Simulation summary

AlCdSbSe (space group R3m), bismuth-on-antimony substitution, substitution level 1/16 / r2SCAN / substitution energy 0.6 eV